formula, space group, functional, lowest optical phonon at the zone centre (negative if imaginary) [cm⁻¹]
CuGaGe (copper gallium germanide), F-43m, vdW-DF3-opt2, 138.2
V3MoSi2 (vanadium molybdenum silicide), Fmm2, MACE-MPA-0 (machine-learned potential), 57.62